DFT results

amorphous HfAl2O5, reaction Hf-O + HBr → Hf-Br + H-O of one molecule with one Hf-O bond, at one 2.11 Å bond picked for a low transition state, with the attacked Hf bonded to 7 O, and the leaving O to 3 Hf and 1 Al at angles of 93°, 105° and 150° to the bond by PBE0-D3(BJ) on r²SCAN+rVV10 geometries (remark: a learned potential made the glass; the molecule falls apart with no barrier; the attacked bond doesn't fully break) -> theoretical HOMO–LUMO gap of the product cell at Γ 6.26 eV
silicon-rich hydrogenated amorphous silicon nitride (SiN:H) with 13% H (modelled as Si52N56H16), reaction Si-N + HBr → Si-Br + H-N of one molecule with one Si-N bond, at one 1.78 Å bond picked for a low transition state, with the attacked Si bonded to 3 N and 1 Si, and the leaving N to 3 Si at angles of 103° and 113° to the bond by PBE0-D3(BJ) on r²SCAN+rVV10 geometries (remark: the glass is a bond-switching model; the attacked bond doesn't fully break) -> theoretical transition-state band gap at Γ 3.94 eV, theoretical HOMO–LUMO gap of the product cell at Γ 3.93 eV
SnO2 with an amorphous structure, reaction Sn-O + H2O → Sn-OH + H-O of one molecule with one Sn-O bond, for one 1.97 Å Sn–O bond selected for low product energy, attacked Sn coordinated by 5 O, leaving O by 2 Sn, Sn–O–Sn angle 142° by PBE0-D3(BJ) on r²SCAN+rVV10 geometries (remark: a learned potential made the glass) -> theoretical supercell bandgap at the Γ point prior to insertion of the molecule 3.08 eV, theoretical Γ–Γ gap of the periodic cell at the reactant-complex geometry 3.18 eV
amorphous SiOCN with 11 at.% H (Si40O40N18C10H14 model), reaction Si-O + HBr → Si-Br + H-O of one molecule with one Si-O bond, one representative bond, r = 1.61 Å, attacked atom Si (neighbors O ×2, N ×1, C ×1), leaving atom O (neighbors Si ×2, bond angle 152°) by PBE0-D3(BJ) on r²SCAN+rVV10 geometries (remark: the glass is a bond-switching model) -> theoretical supercell bandgap at the Γ point prior to insertion of the molecule 6.04 eV, theoretical Γ–Γ gap of the periodic cell at the reactant-complex geometry 6.03 eV
TiSi2O6 with an amorphous structure, reaction Si-O + NH3 → Si-NH2 + H-O of one molecule with one Si-O bond, at one 1.66 Å bond of the attacked SiO4 unit, selected for low transition-state energy, the leaving O bridging 1 Si and 1 Ti at an angle of 142° by PBE0-D3(BJ) on r²SCAN+rVV10 geometries (remark: a learned potential made the glass) -> theoretical supercell bandgap at the Γ point prior to insertion of the molecule 5.79 eV, theoretical Γ–Γ gap of the periodic cell at the reactant-complex geometry 5.84 eV, theoretical HOMO–LUMO gap of the product cell at Γ 5.55 eV
hydrogenated amorphous silicon, with 10% H (modelled as H12Si108), reaction Si-Si + HCl → Si-Cl + H-Si of one molecule with one Si-Si bond, at one 2.41 Å bond picked as typical, with the attacked Si bonded to 4 Si, and the leaving Si to 4 Si at angles of 90°, 107° and 118° to the bond by PBE0-D3(BJ) on r²SCAN+rVV10 geometries (remark: a learned potential made the glass; the highest of 2 saddles) -> theoretical transition-state band gap at Γ 2.00 eV
Si2N2O with an amorphous structure, reaction Si-N + H2S → Si-SH + H-N of one molecule with one Si-N bond, site picked for a low transition state and a low product: 1.87 Å bond, attacked Si coordinated by 1 O and 3 N, leaving N coordinated by 3 Si at 89°, 153° to the bond by PBE0-D3(BJ) on r²SCAN+rVV10 geometries (remark: a learned potential made the glass) -> theoretical supercell bandgap at the Γ point prior to insertion of the molecule 4.96 eV, theoretical Γ–Γ gap of the periodic cell at the reactant-complex geometry 4.91 eV, theoretical HOMO–LUMO gap of the product cell at Γ 5.10 eV
amorphous Ga2O3, reaction Ga-O + HCl → Ga-Cl + H-O of one molecule with one Ga-O bond, at one 2.01 Å bond picked as typical, with the attacked Ga bonded to 6 O, and the leaving O to 3 Ga at angles of 107° and 131° to the bond by PBE0-D3(BJ) on r²SCAN+rVV10 geometries (remark: a learned potential made the glass; the molecule falls apart with no barrier) -> theoretical HOMO–LUMO gap of the product cell at Γ 4.54 eV
methylated silica glass (SiCOH) with three Si atoms per methyl group (simulation cell Si30C10O55H30), reaction Si-CH3 + HBr → Si-Br + CH4 of one molecule with one Si-CH3 bond, 1.83 Å bond selected for a low-energy activated complex, first shell of 3 O and 1 C for the attacked Si, 3 H and 1 Si for the leaving C, Si–C–neighbor angles 110°, 110°, 112° by PBE0-D3(BJ) on r²SCAN+rVV10 geometries (remark: the glass is a bond-switching model) -> theoretical supercell bandgap at the Γ point prior to insertion of the molecule 7.95 eV, theoretical Γ–Γ gap of the periodic cell at the reactant-complex geometry 7.64 eV, theoretical transition-state band gap at Γ 5.79 eV, theoretical HOMO–LUMO gap of the product cell at Γ 7.79 eV
Al3O3N with an amorphous structure, reaction Al-O + H2 → Al-H + H-O of one molecule with one Al-O bond, one representative 1.79 Å bond, attacked Al coordinated by 2 O and 2 N, leaving O by 3 Al at 119° and 139° to that bond by PBE0-D3(BJ) on r²SCAN+rVV10 geometries (remark: a learned potential made the glass) -> theoretical supercell bandgap at the Γ point prior to insertion of the molecule 5.47 eV, theoretical Γ–Γ gap of the periodic cell at the reactant-complex geometry 5.55 eV
In2O3 with an amorphous structure, reaction In-O + HBr → In-Br + H-O of one molecule with one In-O bond, one In–O bond (2.24 Å, chosen for a low saddle-point energy), In under attack 5-fold coordinated by O, leaving O 4-fold by In at 97°, 101° and 135° to the bond by r²SCAN+rVV10 (remark: a learned potential made the glass; the molecule falls apart with no barrier) -> theoretical HOMO–LUMO gap of the product cell at Γ 0.80 eV
GeS2 with an amorphous structure, reaction Ge-S + H2S → Ge-SH + H-S of one molecule with one Ge-S bond, one representative site, d(Ge–S) = 2.21 Å, ∠Ge–S–Ge = 98°, attacked Ge bound to 4 S, leaving S to 2 Ge by PBE0-D3(BJ) on r²SCAN+rVV10 geometries (remark: a learned potential made the glass) -> theoretical supercell bandgap at the Γ point prior to insertion of the molecule 2.79 eV, theoretical Γ–Γ gap of the periodic cell at the reactant-complex geometry 2.69 eV, theoretical transition-state band gap at Γ 2.77 eV, theoretical HOMO–LUMO gap of the product cell at Γ 2.74 eV
hydrogenated amorphous carbon (a-C:H) with 36% H (modelled as C96H54), reaction C-C + HBr → C-Br + H-C of one molecule with one C-C bond, at one 1.57 Å bond picked as typical, with the attacked C bonded to 1 H and 3 C, and the leaving C to 4 C at angles of 98°, 104° and 121° to the bond by PBE0-D3(BJ) on r²SCAN+rVV10 geometries (remark: the glass is a bond-switching model; the product is barely a minimum) -> theoretical HOMO–LUMO gap of the product cell at Γ 3.52 eV
Y2O3 with an amorphous structure, reaction Y-O + NH3 → Y-NH2 + H-O of one molecule with one Y-O bond, at one representative 2.16 Å Y–O bond, attacked Y coordinated by 6 O, leaving O by 4 Y at 87°, 100° and 105° to that bond by PBE0-D3(BJ) on r²SCAN+rVV10 geometries (remark: a learned potential made the glass; the attacked bond doesn't fully break) -> theoretical transition-state band gap at Γ 5.91 eV, theoretical HOMO–LUMO gap of the product cell at Γ 5.89 eV
hydrogenated a-SiC containing 42 atom % H (Si40C44H60 supercell), reaction Si-H + CH3OH → Si-OCH3 + H2 of one molecule with one Si-H bond, one 1.48 Å bond chosen as representative, whose attacked Si has 1 H, 1 C and 2 Si neighbours and whose leaving H has 1 Si by PBE0-D3(BJ) on r²SCAN+rVV10 geometries (remark: the glass is a bond-switching model) -> theoretical supercell bandgap at the Γ point prior to insertion of the molecule 4.57 eV, theoretical Γ–Γ gap of the periodic cell at the reactant-complex geometry 4.60 eV, theoretical transition-state band gap at Γ 4.17 eV, theoretical HOMO–LUMO gap of the product cell at Γ 4.42 eV
LaAlO3 with an amorphous structure, reaction Al-O + HCl → Al-Cl + H-O of one molecule with one Al-O bond, at one 1.74 Å bond picked for a low transition state and for a low product, with the attacked Al bonded to 4 O, and the leaving O to 2 Al and 1 La at angles of 121° and 143° to the bond by PBE0-D3(BJ) on r²SCAN+rVV10 geometries (remark: a learned potential made the glass) -> theoretical supercell bandgap at the Γ point prior to insertion of the molecule 6.04 eV
ZrSiO4 with an amorphous structure, reaction Si-O + H2 → Si-H + H-O of one molecule with one Si-O bond, at one 1.59 Å bond of the attacked SiO4 unit, selected for low transition-state energy, the leaving O bridging 1 Si and 1 Zr at an angle of 126° by PBE0-D3(BJ) on r²SCAN+rVV10 geometries (remark: a learned potential made the glass) -> theoretical supercell bandgap at the Γ point prior to insertion of the molecule 6.33 eV, theoretical Γ–Γ gap of the periodic cell at the reactant-complex geometry 6.32 eV
As2Se3 with an amorphous structure, reaction Se-Se + HCl → Se-Cl + H-Se of one molecule with one Se-Se bond, selected Se–Se bond, r = 2.36 Å, low TS energy, attacked Se bound to 1 Se and 1 As, leaving Se bound to 1 Se and 1 As at 99° to the bond by PBE0-D3(BJ) on r²SCAN+rVV10 geometries (remark: a learned potential made the glass; the highest of 2 saddles; a higher saddle may lie on the way) -> theoretical transition-state band gap at Γ 2.44 eV
amorphous La2Si2O7, reaction La-O + HCl → La-Cl + H-O of one molecule with one La-O bond, at one 2.41 Å bond picked for a low transition state, with the attacked La bonded to 7 O, and the leaving O to 1 Si and 2 La at angles of 97° and 121° to the bond by PBE0-D3(BJ) on r²SCAN+rVV10 geometries (remark: a learned potential made the glass; the molecule falls apart with no barrier; the attacked bond doesn't fully break) -> theoretical HOMO–LUMO gap of the product cell at Γ 6.83 eV
MgAl2O4 with an amorphous structure, reaction Al-O + HF → Al-F + H-O of one molecule with one Al-O bond, one scissile bond (1.76 Å, chosen for a low TS), attacked Al center bound to 4 O, leaving-group O to 2 Al and 1 Mg at 109° and 151° to the scissile bond by PBE0-D3(BJ) on r²SCAN+rVV10 geometries (remark: a learned potential made the glass) -> theoretical supercell bandgap at the Γ point prior to insertion of the molecule 6.06 eV, theoretical Γ–Γ gap of the periodic cell at the reactant-complex geometry 6.17 eV
Ta3N5 with an amorphous structure, reaction Ta-N + CH3OH → Ta-OCH3 + H-N of one molecule with one Ta-N bond, at one representative 2.2 Å Ta–N bond, attacked Ta coordinated by 6 N, leaving N by 4 Ta at 97°, 112° and 122° to that bond by r²SCAN+rVV10 (remark: a learned potential made the glass; the molecule splits at another bond first) -> theoretical HOMO–LUMO gap of the product cell at Γ 1.36 eV
compacted SiO2 glass, reaction Si-O + NH3 → Si-NH2 + H-O of one molecule with one Si-O bond, one representative site, d(Si–O) = 1.62 Å, ∠Si–O–Si = 137°, attacked Si bound to 4 O, leaving O to 2 Si by PBE0-D3(BJ) on r²SCAN+rVV10 geometries (remark: the glass is a bond-switching model) -> theoretical supercell bandgap at the Γ point prior to insertion of the molecule 8.19 eV, theoretical Γ–Γ gap of the periodic cell at the reactant-complex geometry 7.50 eV
MgSiO3 with an amorphous structure, reaction Si-O + HCl → Si-Cl + H-O of one molecule with one Si-O bond, at one 1.57 Å bond of the attacked SiO4 unit, selected for low transition-state energy, the leaving O bridging 1 Si and 1 Mg at an angle of 117° by PBE0-D3(BJ) on r²SCAN+rVV10 geometries (remark: a learned potential made the glass) -> theoretical supercell bandgap at the Γ point prior to insertion of the molecule 6.20 eV
a-SiOₓ (x = 1.5, Si44O66 model), reaction Si-O + H2 → Si-H + H-O of one molecule with one Si-O bond, one representative site, d(Si–O) = 1.6 Å, ∠Si–O–Si = 156°, attacked Si bound to 4 O, leaving O to 2 Si by PBE0-D3(BJ) on r²SCAN+rVV10 geometries (remark: the glass is a bond-switching model) -> theoretical supercell bandgap at the Γ point prior to insertion of the molecule 4.58 eV, theoretical Γ–Γ gap of the periodic cell at the reactant-complex geometry 4.56 eV
borophosphosilicate glass with three B and two P to 14 Si (modelled as Si28B6P4O75), reaction P=O + H2 → P(H)-OH of one molecule with one P=O bond, at one 1.46 Å bond picked for a low transition state, with the attacked P bonded to O at 1.46, O at 1.55, O at 1.57 and O at 1.57 Å, and the double bond's O to 1 P by PBE0-D3(BJ) on r²SCAN+rVV10 geometries (remark: the glass is a bond-switching model; the highest of 2 saddles; a higher saddle may lie on the way) -> theoretical transition-state band gap at Γ 7.61 eV
OH-containing amorphous SiO2 (OH/Si molar ratio 1/6, cell composition Si36O75H6), reaction Si-OH + H2S → Si-SH + H2O of one molecule with one Si-OH bond, one site selected for low TS energy, d(Si–O) = 1.61 Å, ∠Si–O–H = 119°, attacked Si with 4 O neighbors, leaving O with 1 H and 1 Si by PBE0-D3(BJ) on r²SCAN+rVV10 geometries (remark: the glass is a bond-switching model; the highest of 2 saddles) -> theoretical transition-state band gap at Γ 6.07 eV
CH2-bridged OSG (SiCOH) with CH2 at 25% of the bridging sites (modeled as Si32C16O48H32), reaction Si-C + HBr → Si-Br + H-C of one molecule with one Si-C bond, 1.87 Å bond selected for a low-energy activated complex, first shell of 2 O and 2 C for the attacked Si, 2 H and 2 Si for the leaving C, Si–C–neighbor angles 109°, 110°, 111° by PBE0-D3(BJ) on r²SCAN+rVV10 geometries (remark: the glass is a bond-switching model; the highest of 2 saddles) -> theoretical transition-state band gap at Γ 4.55 eV
Si22C22O33H66 model of organosilicate glass (SiCOH) with a methyl-to-silicon ratio of 1, reaction Si-CH3 + CH3OH → Si-OCH3 + CH4 of one molecule with one Si-CH3 bond, one bond chosen as representative, 1.84 Å long, coordination 3 O + 1 C at the attacked Si and 3 H + 1 Si at the leaving C, angles to the bond at that C 110°, 111°, 112° by PBE0-D3(BJ) on r²SCAN+rVV10 geometries (remark: the glass is a bond-switching model) -> theoretical supercell bandgap at the Γ point prior to insertion of the molecule 7.66 eV, theoretical Γ–Γ gap of the periodic cell at the reactant-complex geometry 7.51 eV, theoretical transition-state band gap at Γ 6.97 eV, theoretical HOMO–LUMO gap of the product cell at Γ 7.69 eV
amorphous La2O3, reaction La-O + H2O → La-OH + H-O of one molecule with one La-O bond, at one 2.34 Å bond picked as typical, with the attacked La bonded to 7 O, and the leaving O to 4 La at angles of 96°, 102° and 102° to the bond by PBE0-D3(BJ) on r²SCAN+rVV10 geometries (remark: a learned potential made the glass; the attacked bond doesn't fully break; the search may have missed a lower form) -> theoretical HOMO–LUMO gap of the product cell at Γ 5.71 eV
amorphous SiBCN with 8 at.% H (Si28B24N54C8H10 model), reaction Si-N + HBr → Si-Br + H-N of one molecule with one Si-N bond, one 1.76 Å bond, chosen for its low-lying saddle point, between the attacked Si (bonded to 4 N) and the leaving N (bonded to 1 H and 2 Si, at 123° and 123° to the bond) by PBE0-D3(BJ) on r²SCAN+rVV10 geometries (remark: the glass is a bond-switching model; this glass's gap and easiest reactions may be those of defects; the molecule splits at another bond first; the attacked bond doesn't fully break) -> theoretical HOMO–LUMO gap of the product cell at Γ 4.31 eV
HfSiO4 with an amorphous structure, reaction Hf-O + H2S → Hf-SH + H-O of one molecule with one Hf-O bond, for one 2.09 Å Hf–O bond chosen for its low-energy transition state, attacked Hf coordinated by 6 O, leaving O by 3 Hf, Hf–O–Hf angles 97° and 151° to that bond by PBE0-D3(BJ) on r²SCAN+rVV10 geometries (remark: a learned potential made the glass; the attacked bond doesn't fully break) -> theoretical transition-state band gap at Γ 6.24 eV, theoretical HOMO–LUMO gap of the product cell at Γ 5.83 eV
TiO2 with an amorphous structure, reaction Ti-O + HCl → Ti-Cl + H-O of one molecule with one Ti-O bond, for one representative 1.92 Å Ti–O bond, attacked Ti coordinated by 6 O, leaving O by 3 Ti, at 102° and 160° to the breaking bond by PBE0-D3(BJ) on r²SCAN+rVV10 geometries (remark: a learned potential made the glass; the molecule splits at another bond first; the attacked bond doesn't fully break) -> theoretical HOMO–LUMO gap of the product cell at Γ 4.65 eV